formula; system; functional; remark; initial-state In 1s binding-energy shift (relative to its element's mean in the defect-free film) [eV]; initial-state In 1s binding-energy shift (relative to the same atom without the defect) [eV]
amorphous InGaZnO4 (cooled at 3 K/ps); "In atom (bonded to 4 O and 1 H; to 4 O without the defect; 1.85 Å from the defect) at an O vacancy holding one H (charge -1; as H on metal; the missing O was bonded to 2 Ga and 1 Zn; nearest metals Zn at 1.4 Å, Ga at 1.4 Å, Ga at 2.0 Å, Zn at 3.4 Å and Zn at 3.7 Å)"; r2SCAN; "not checked against measurements; a learned potential made the glass; it may ionize in a larger cell; metals trap two of the electrons, and in HSE06 such forms are almost never as stable as charge +1; without the cell's charged background, about 0.2 eV higher per unit of positive charge; with the core hole its sign may differ"; 0.14; -0.47